Simulation summary

rocksalt scandium monosulfide (#225), -0.75% uniaxial deformation along [001] by optB86b-vdW → mean density of states in a window of roughly ±0.2 eV centred on E$_{F}$ 0.525 states/eV per atom, average Fermi velocity 7.286 10⁵ m/s, energy difference ΔE with respect to the unstrained lattice 0.921 meV/atom, σ (uniaxial, tension positive) -2.093 GPa
ordered W$_{0.5}$Mo$_{0.5}$Si (#187) by GGA-PBEsol → mean density of states in a window of roughly ±0.2 eV centred on E$_{F}$ 0.352 states/eV per atom, average Fermi velocity 4.454 10⁵ m/s, VRH shear modulus G 112.2 GPa, isotropic Young's modulus in the Voigt–Reuss–Hill (VRH) scheme 288.3 GPa, elastic constant C$_{11}$ 292.2 GPa, elastic constant C$_{12}$ 142.7 GPa
RuAl$_{3}$ (#164) by HSE06 → mean density of states in a window of roughly ±0.2 eV centred on E$_{F}$ 0.384 states/eV per atom
CaPdSn (#129) by HISS → mean density of states in a window of roughly ±0.2 eV centred on E$_{F}$ 0.484 states/eV per atom
TaPt2 (Cmcm), -0.75% uniaxial strain along [100] by r²SCAN → mean density of states in a window of roughly ±0.2 eV centred on E$_{F}$ 0.385 states/eV per atom, energy difference ΔE with respect to the unstrained lattice 3.909 meV/atom, σ (uniaxial, tension positive) -3.065 GPa
AuGa (#194) by r²SCAN → mean density of states in a window of roughly ±0.2 eV centred on E$_{F}$ 0.326 states/eV per atom, average Fermi velocity 10.69 10⁵ m/s, directionally averaged bare plasma frequency 7.915 eV, intraband plasma frequency ω$_{p}$ (E ∥ ab) 8.158 eV, c-axis Drude plasma frequency 7.407 eV, ⟨ρλ⟩ (orientational average) 9.606 10⁻¹⁶ Ω m²
LaScAuSi$_{2}$ (#119) by LDA → mean density of states in a window of roughly ±0.2 eV centred on E$_{F}$ 0.541 states/eV per atom
CoNiGe$_{4}$ (#166), under an applied pressure of 2.5 GPa by HSE06 → mean density of states in a window of roughly ±0.2 eV centred on E$_{F}$ 0.189 states/eV per atom